{"compound": "the reaction SiCl2F* → SiCl2* + F* on Si-terminated tetragonal WSi2(112)", "method": "harmonic transition-state theory on rev-vdW-DF2", "remark": "this method missed its lab check on barriers", "log10 kf(200 °C) in s⁻¹": 3.7, "log10 kf(300 °C) in s⁻¹": 5.2, "log10 kf(400 °C) in s⁻¹": 6.2, "log10 kb (s⁻¹ per site, unit coverages) at 300 °C": 2.8}
{"compound": "wurtzite ZnO", "space_group": "P63mc", "system": "Mn on Zn's site, charge +2, spin 3/2, about Cs symmetry, nucleus: O with 1 Mn at 1.82 Å and 3 Zn at 2.04 to 2.12 Å, 1.82 Å from the atom with the most spin, mean of 2 alike", "method": "DD-PBE0 on HSE06 geometries", "isotropic hyperfine parameter a for ¹⁷O [MHz]": -12.1, "oxygen-17 anisotropic hyperfine constant b, defined by A∥ = a + 2b [MHz]": -4.53, "oxygen-17 quadrupole coupling constant (QCC) [MHz]": -2.07, "Voronoi spin population of the atom [electrons]": 0.065}